Simulation summary

PBEsol gives the (100) surface of PdNi in C2/m (4.3 Å film) a net magnetization of 0.58 μ_B/atom.
LDA gives FeCoPd₂ in Pmmm a net magnetization of 1.37 μ_B/atom.
PBE+D3(BJ) gives a sheet of CeTe3 in Cmcm (2 layers) a net magnetization of 0.18 μ_B/atom.
PBE predicts that a RuCoSi₂(001) slab in P2₁ (13.7 Å film) has a net magnetization of 0.07 μ_B/atom.
PBEsol gives the (0001) surface of karelianite (vanadium(III) oxide) (4.7 Å film) a net magnetization of 0.76 μ_B/atom.
PBE predicts that RhNi₄ in Immm has a net magnetization of 0.66 μ_B/atom.
RPBE gives a (100)-cut slab of TiNbO₄ (about 10 Å thick ({110} on the underlying tetragonal axes), with S for the outermost O) a net magnetization of 0.07 μ_B/atom.
PBEsol predicts that the (11-20) surface of KTiS2 in R-3m (7.3 Å film) has a net magnetization of 0.21 μ_B/atom.
PBE gives a FeSi-type manganese monosilicide(001) slab (9.0 Å film) a net magnetization of 0.78 μ_B/atom.
LDA gives Mn₃Ga in P6̄m2 a net magnetization of 0.25 μ_B/atom. In experiments on Mn3Ga (D022, I4/mmm), the saturation moment per atom is 0.26 μB.
AM05+U gives Li₄SbVO₆ in C2 a net magnetization of 0.17 μ_B/atom.
PBE gives a CoPtNiAl₃(110) slab in C2/m (9.7 Å film) a net magnetization of 0.00 μ_B/atom.